SevenNet-l3i5 (machine-learned potential) gives Sr2HfZrO6 (P4/mmm) a volume of 14.5 Å³ per atom. SevenNet-l3i5 (machine-learned potential) predicts that O$_8$Si$_2$TaY (I-4m2) has a formation energy of -2.94 eV per atom. DFT-PBEsol gives ordered NbAs$_{0.5}$P$_{0.5}$ (Imm2) (-2.25% biaxial strain parallel to (001), zero out-of-plane strain) a density of states within about 0.2 eV of the Fermi level of 0.171 states/eV per atom, an energy relative to the unstrained cell of 26.02 meV/atom and a mean in-plane stress, positive in tension of -11.69 GPa. DFT-PBEsol gives Co4GaGe3 (R3) (-1% biaxial strain in the (11-20) plane) a net magnetic moment of 0.12 μB per atom.